* langasite-type barium niobium gallium silicate: r²SCAN density 5.03 g/cm³, energy above competing phases -14 meV/atom, cohesive energy 5.93 eV/atom